KSiF₅·H₂O [Cm, #8]
functional: DFT (r2SCAN)
ion-clamped dielectric constant (r²SCAN): 1.97

cesium monosilicide (CsSi) [C2/c, #15]
functional: DFT (r2SCAN)
ion-clamped dielectric constant (r²SCAN): 5.54

IrCsO₄ [C2/c, #15]
functional: DFT (r2SCAN)
ion-clamped dielectric constant (r²SCAN): 3.35

barium copper sulfur fluoride (BaCuSF) [P4/nmm, #129]
functional: DFT (r2SCAN)
ion-clamped dielectric constant (r²SCAN): 5.03

W₃Zn₂Rb₂O₁₂ [R3, #146]
functional: DFT (r2SCAN)
ion-clamped dielectric constant (r²SCAN): 2.97

Ruddlesden–Popper PbCs₂Br₄
functional: DFT (r2SCAN)
ion-clamped dielectric constant (r²SCAN): 3.42

Tl₂SeCl₆ [Fm-3m, #225]
functional: DFT (r2SCAN)
ion-clamped dielectric constant (r²SCAN): 4.56

TlRbSe₂ [I4/mcm, #140]
functional: DFT (r2SCAN)
ion-clamped dielectric constant (r²SCAN): 6.37

Sn₂OTe [P2₁/m, #11]
functional: DFT (r2SCAN)
ion-clamped dielectric constant (r²SCAN): 13.67

potassium hexachloroplumbate (K₂PbCl₆) [P2₁/c, #14]
functional: DFT (r2SCAN)
ion-clamped dielectric constant (r²SCAN): 2.88

AgSbO3 [C2/m]
functional: DFT (r2SCAN)
ion-clamped dielectric constant (r²SCAN): 4.29

Al₂HgO₄ [Pnnm, #58]
functional: DFT (r2SCAN)
ion-clamped dielectric constant (r²SCAN): 4.04

K3LuBr6 [R-3c]
functional: DFT (r2SCAN)
ion-clamped dielectric constant (r²SCAN): 2.80

elpasolite Cs2NaScF6 [Fm-3m]
functional: DFT (r2SCAN)
ion-clamped dielectric constant (r²SCAN): 2.32

Si₉O₂₀H₄ [I-4, #82]
functional: DFT (r2SCAN)
ion-clamped dielectric constant (r²SCAN): 2.14

BaPbF6 [R-3m]
functional: DFT (r2SCAN)
ion-clamped dielectric constant (r²SCAN): 2.50